{"compound": "Zr2SnS6", "space_group": "C2/m", "method": "DFT-LDA", "V/N [A^3/atom]": 21.7}